DFT results

B2GP-PLYP-D3(BJ)//ωB97X-D3(BJ) gives the gas-phase dissociation Si(OH)3(OMe) → Si(OH)2(OMe) + OH (remark: not checked against measurements) a ΔE_diss(0 K) of 5.82 eV. r2SCAN gives the point defect Cr_Si in 4H-silicon carbide (4H phase, Si h-site, charge q = 0, 2 unpaired spins) a Cr self-force constant along the softest principal axis of 21.8 eV/Å², an intermediate principal value of the onsite force-constant tensor Φii of the chromium atom of 22.1 eV/Å² and an on-site spring constant k_max of chromium in the direction of greatest stiffness of 22.1 eV/Å². PBE0-D3(BJ)//ωB97X-D3(BJ) gives the reactant complex of the gas-phase protolysis WH2Cp2 + HI → WH2CpI + CpH (singlet) (remark: not checked against measurements) an enthalpy change from the free reactants at 298 K of -39.3 kJ/mol. HSE06 on r2SCAN geometries predicts that an In atom (bonded to 6 O at 2.08 to 2.32 Å) in amorphous InGaZnO4 quenched at 3 K/ps (pristine, quenched model 2) (remark: such values missed their lab check, which had only other elements; a learned potential made the glass) has a QCC C_Q for In-115 of 193 MHz. rev-vdW-DF2 gives the reaction Mo(NH2)(OH)* → MoO(NH2)* + H* on Mo/N-terminated β-Mo2N(001) (remark: this method missed its lab check; the program warned about an electronic state) a forward activation barrier from the adsorbed reactant of 0.77 eV. ωB97M-V//ωB97X-D3(BJ) predicts that electron-impact ion-pair formation from gas-phase HfOCl2 giving HfOCl⁺ and Cl⁻ (remark: not checked against measurements) has a 0 K thermochemical threshold energy of 9.09 eV. ωB97M-V//ωB97X-D3(BJ) predicts that the unimolecular decomposition HfOCl⁻ → Cl + HfO⁻ in vacuum (remark: not checked against measurements) has a reaction energy for dissociation at 0 K of 5.65 eV. r2SCAN+rVV10 predicts that layered Al-doped Pca2₁ HfO2, Al on 12.5% of cation sites filling adjacent cation planes ⊥ b in turn, with compensating vacancies on 3.12% of O sites (shift-across path via Pbcm (O crosses the cation planes), homogeneous reversal, Hf28Al4O62 cell, zero stress) has an average relative displacement of anions and cations on polarization reversal of 0.773 Å and an effective charge per anion over the polarization reversal path of -2.03 e. r2SCAN ΔSCF on r2SCAN+rVV10 geometries gives a surface Co atom (bonded to 6 Si, and to S of the adsorbate; level with the adsorbate-free surface's top heavy atom) beside reacted SF6 (split into F3S (on Co) and 3 × F (on Si)) on clean CoSi2(111) with the surface stacking sequence Si/Co/Si (θ = 0.91 nm⁻²) (remark: its lab check passed, but had no case like this; other products may be lower) a ΔEB(Co 2p3/2) relative to the substrate line of 0.87 eV, a Co 2p3/2 core-level shift excluding final-state screening, relative to the same line of the substrate of 0.90 eV and a Co 2p3/2 final-state shift vs. the substrate line of -0.03 eV. r2SCAN+rVV10 gives the reaction aniline → NHPh* + H* (by N-H scission, opening one of the surface's Si-O bonds) on a-SiO2 with an OH site density of 4.1 sites/nm² (lateral cell area: 1.45 nm²) (remark: not checked against measurements; one patch of a glass that a learned potential made; the slab has a lower form) a ΔEr for forming the adsorbed products from the non-interacting reactants of -0.46 eV. r2SCAN with semicore states predicts that a Ga atom (bonded to 5 O at 1.88 to 2.04 Å) in a-InGaZnO (In:Ga:Zn = 3:2:1) (pristine, quenched model 2) (remark: such values missed their lab check; a learned potential made the glass) has a quadrupole interaction constant C_Q of the ⁷¹Ga nucleus of -8.1 MHz. harmonic transition-state theory on RPBE//rev-vdW-DF2 gives Rh(211): cyclo[CH2CH2CH2CH2CH2]* → cyclo[CH2CH2CH2CH2CH]* + H* (remark: the reactant is unbound in this method, so this means little) a log₁₀ of the forward rate constant kf (s⁻¹) at 200 °C of 6.9, a log₁₀ of the forward rate constant kf (s⁻¹) at 300 °C of 7.8 and a log₁₀ of the forward rate constant kf (s⁻¹) at 400 °C of 8.5. RPBE ΔSCF on r2SCAN+rVV10 geometries gives a surface Ta atom (bonded to 5 N, and to S of the adsorbate; 0.6 Å below the adsorbate-free surface's top heavy atom) beside intact adsorbed EtSH on distorted, bare (100) slab of cubic TaN (θ = 0.65 nm⁻²) (remark: its lab check passed, but had no case like this; the thin slab distorts; the surface is metastable, as it has a lower form; the slab is probably too thin, so it may be 0.4 eV off) a ΔEB(Ta 4f7/2) relative to the substrate line of -0.16 eV. HSE06 gives interstitial hydrogen close to the interface between pseudomorphic Al0.5Ga0.5N and GaN(0001) (2.4 Å into the Al0.5Ga0.5N from interface 1, the Ga face, (0001), of GaN against Al0.5Ga0.5N, bonded to 1 N at charge +1, bonded to 2 Al + 1 Ga at charge -1) (remark: one site in one model; a metastable level; this method missed its lab check) a trap energy ET − EV for the 0/-1 transition, with respect to the GaN valence band of 1.91 eV, a CTL (0/-1) depth below the GaN CBM of 1.30 eV, a trap energy ET − EV for the 0/-1 transition, with respect to the Al0.5Ga0.5N valence band of 2.21 eV and a CTL (0/-1) depth below the Al0.5Ga0.5N CBM of 1.94 eV. ωB97M-V//ωB97X-D3(BJ) predicts that the gas-phase dissociative electron attachment e⁻ + ZnH(hmds) → Zn(hmds)⁻ + H (hmds: bis(trimethylsilyl)amido) (remark: not checked against measurements) has a 0 K thermochemical threshold energy of 1.72 eV. HSE06-D3//r2SCAN+rVV10 predicts that BH3 on β-Si3N4(0001) with surface coverages of 6.0 NH2/nm² and 6.0 NH/nm² (0.67 intact molecules per nm²) (remark: not checked against measurements; counts from the monomer, though the vapour can be largely dimers) has an adsorbate binding energy Eb (more negative = stronger binding) of -1.83 eV. r2SCAN+rVV10 on rev-vdW-DF2 geometries predicts that an ordered monolayer of the amine C12H27N (R-NH2 → RNH2*, R = dodecyl) on bare W(110) (remark: this kind of calculation missed its lab check) has a surface coverage that minimizes the energy per molecule (out of 3.54, 4.04 and 4.72) of 3.54 molecules/nm². HSE06 on r2SCAN geometries gives an O atom (bonded to 1 Ga and 2 Zn; to 2 Ga and 2 Zn without the defect; 3.02 Å from the defect) at an O vacancy holding two H (charge 0; as two H on metals; the missing O was bonded to 2 Ga and 1 Zn; nearest metals Ga at 1.8 Å, Zn at 2.0 Å, Zn at 2.5 Å, Zn at 2.6 Å and Zn at 3.5 Å) in amorphous Ga-Zn oxide (Ga:Zn = 1:2) (remark: such values missed their lab check; a learned potential made the glass; includes a lasting rearrangement of the glass) a ¹⁷O quadrupolar coupling constant C_Q of 3.19 MHz. harmonic transition-state theory on rev-vdW-DF2 gives the reaction Ru(chd)(CO)3* → Ru(chd)(CO)2* + CO* on Al-terminated RuAl(100) (chd: 1,3-cyclohexadiene) (remark: this method missed its lab check on barriers; an adsorbed state has a lower form, perhaps behind a barrier; DFT didn't follow the whole path) a log₁₀ of the forward rate constant kf (s⁻¹) at 200 °C of 8.9, a log₁₀ of the forward rate constant kf (s⁻¹) at 300 °C of 9.5 and a log₁₀ of the forward rate constant kf (s⁻¹) at 400 °C of 9.8. HSE06 (partly with r2SCAN force constants) + T-matrix and Boltzmann transport gives the point defect Cu_In in bixbyite indium oxide (1 × 10²⁰ cm⁻³ defects in the +2 charge state on S6 indium sites, excluding phonon scattering by free carriers) (remark: the same calculation in r2SCAN missed its lab check on dopants that give free carriers; the defect's scattering is probably a little low) a lattice thermal conductivity at room temperature with defect scattering from force-constant changes only of 11.7 W/(m K). harmonic transition-state theory on RPBE//rev-vdW-DF2 predicts that the reaction Ta(CH3)Cl2* → Ta(CH3)Cl* + Cl* on Al-terminated Al3Ta(110) has a log₁₀ of the forward rate constant kf (s⁻¹) at 200 °C of 9.2, a log₁₀ of the forward rate constant kf (s⁻¹) at 300 °C of 9.9, a log₁₀ of the forward rate constant kf (s⁻¹) at 400 °C of 10.4 and a log10 of the reverse rate constant in s⁻¹ at 300 °C, per site at unit coverages of 8.6. r2SCAN+rVV10 gives yttrium-doped tetragonal ZrO2 (space group P42/nmc) with Y on 12.5% of its cation sites and compensating vacancies on 3.12% of its O sites (zero stress, one Zr28Y4O62 special quasirandom structure (SQS)) a volumetric mass density of 5.980 g/cc and an effective polar phonon frequency of 243 cm^-1. ωB97M-V//ωB97X-D3(BJ) predicts that an intermediate of the gas-phase oxidative addition Cu(hfac) + Si2H6 → Cu(SiH3)2(hfac) (singlet, with both the old and the new bonds; hfac: hexafluoroacetylacetonate) (remark: not checked against measurements) has an enthalpy change from the free reactants at 298 K of -89.6 kJ/mol. HSE06 on r2SCAN+rVV10 geometries gives antipolar o-ZrO2 (Pbca) with Si substituted at 6.25% of the cation sites (εxx = εyy = 0% referred to the polar phase's (111) plane, this phase's own lowest-energy orientation, one SQS realization, Zr30Si2O64) (remark: not checked against measurements) a ΔE vs. polar Pca21 film of 40.7 meV per formula unit. scalar-relativistic PBE0 predicts that the Kr + Kr system (two neutral atoms in free space) (lowest electronic state found, head-on collision, vs. center-of-mass energy) (remark: the same calculation in r2SCAN missed its lab check on noble gases' repulsion below 80 eV) has a classical turning point at 1000 eV of 0.624 Å and a classical turning point at 3000 eV of 0.4388 Å. ωB97X-D3(BJ) gives the transition state of the gas-phase ligand exchange Ga(C2H5)3 + SiH2Cl2 → Ga(C2H5)2Cl + SiH2ClCH2CH3 (singlet path) a d(Si–C) of the forming bond of 2.10 Å and a Mayer bond order of the incipient Si···C bond of 0.70. r2SCAN+rVV10 predicts that the etch step *TiCl + HCl(g) → *TiCl-Cl + H (on 1 O) (HCl splitting its H-Cl bond) on chlorinated rutile TiO2(110) (2.6 terminal Cl/nm², 2.6 bridging Cl/nm²) (lateral cell area of 1.15 nm²) (remark: includes the strain of a crowded layer; sensitive to the slab's thickness) has a ZPE contribution to the adsorption energy of the unreacted adsorbed state of 0.03 eV. LDA gives polar orthorhombic Hf0.5Zr0.5O2 whose cation sites are 6.25% Y and 3.12% Ce, with 1.56% of the O sites vacant to compensate (no applied stress, Zr15Hf14Y2CeO63 quasirandom supercell (one configuration), homogeneous reversal via polar-spacer layer interchange) (remark: not checked against measurements) a polarization reversal barrier of 39.6 meV per formula unit, a ΔE between final and initial polarization states, E_final − E_initial, with dopants kept on their original sites of 22.6 meV per formula unit and a ½ΔP on switching, c-axis component of 48.4 μC/cm2. scalar-relativistic r2SCAN gives an isolated pair of neutral C and Ni atoms (lowest electronic state found, relative to the separate atoms) (remark: not checked against measurements) an interaction potential at an internuclear distance of 0.35 Å of 944.9 eV, an interaction potential at an internuclear distance of 0.4 Å of 675.8 eV, an interaction potential at an internuclear distance of 0.45 Å of 488.2 eV, an interaction potential at an internuclear distance of 0.5 Å of 351.8 eV, an interaction potential at an internuclear distance of 0.6 Å of 179.6 eV and an interaction potential at an internuclear distance of 0.7 Å of 93.80 eV. transition-state theory on rev-vdW-DF2//r2SCAN+rVV10 predicts that the reaction Hf(NO3)4 → HfN4O12* (with its ring open) at a full inhibitor layer of aniline (bound by aniline → C6H6N* + ½ H2; 1.9 per nm²), less one molecule per cell, on clean (0001) facet of Ru (supercell area 1.57 nm², p_gas = 10 Pa) (remark: not checked against measurements; from a constrained structure, not a true saddle; with estimated vibrations) has a lg of the reactive collision probability at the surface at 250 °C of 0.0. r2SCAN on r2SCAN+rVV10 geometries predicts that a substrate-free film of 5 cation planes cleaved parallel to (111) from a rhombohedral HfO2 crystal (R3) (indexed on a 5.1 × 5.1 × 5.1 Å cell, with 1 × (OH⁻ added on the positive face and H⁺ added on the negative face) per 44 Å² cell, faces named by its polarization as cut) (remark: not checked against measurements; the film left that phase as it relaxed, and what it became depends on the search; sensitive to the arrangement of H) has a vacuum level of the positively polarized surface relative to the negatively polarized surface of 0.55 eV. r2SCAN predicts that an O atom (bonded to 4 In; 2.69 Å from the defect) at an O vacancy (charge 0; the missing O was bonded to 3 In; nearest metals In at 1.7 Å, In at 2.1 Å, In at 2.1 Å, In at 3.1 Å and In at 3.6 Å) in a-InGaZnO (In:Ga:Zn = 10:1:1) (remark: such values missed their lab check; a learned potential made the glass) has a ¹⁷O quadrupolar coupling constant C_Q of 2.85 MHz and an EFG asymmetry parameter η of 0.27.